First-principles data

Crystal, System, Method, Remark, Result
interstitial H near the amorphous Al2O3/β-Ga2O3(-201) interface, "4.7 Å into the amorphous Al2O3 from interface 1, bonded to 1 O at charge +1, bonded to 2 Al at charge -1", TASK, one site in one model; one charge is only metastable; its depth differs with its charge; the same calculation in HSE06 missed its lab check, thermodynamic transition level ε(+1/0) relative to the β-Ga2O3 VBM 6.43 eV; thermodynamic transition level ε(+1/-1) relative to the β-Ga2O3 VBM 4.70 eV
V_O + 2H defect close to the β-Ga2O3(-201)/amorphous SiO2 interface, 1.0 Å into the β-Ga2O3 from interface 1, HSE06 hybrid DFT, one site in one model; a metastable level; the passivant doesn't stay bonded at the defect; the defect moves or rebonds away from this site; a nearby site is lower; a lower state of another sort isn't counted; includes a wider rearrangement of the stack; its depth differs with its charge; this method missed its lab check, thermodynamic transition level ε(+4/+3) relative to the β-Ga2O3 VBM 2.37 eV